β-Mg3As2 in P-3m1 by PBEsol => elastic constant C33 94.20 GPa, elastic constant C44 27.04 GPa, Poisson's ratio (Hill average) 0.302, longitudinal speed of sound in a polycrystal 5.094 km/s, transverse speed of sound in a polycrystal 2.713 km/s, elastic Debye temperature 327.0 K